Formula & Symmetry & Case & Method & Remark & Minimum Pt–Pt distance at maximum stress among atoms that are neighbors in the unstrained crystal [angstrom] & Longest Pt–Pt bond length at peak stress (bonds as defined in the unstrained crystal) [angstrom] \\
\hline
cubic Pt & Fm$\bar{3}$m & under (111)[1$\bar{1}$0] shear, all other stress components relaxed & r²SCAN & a lower, probably false magnetic state was set aside & 2.76 & 2.86 \\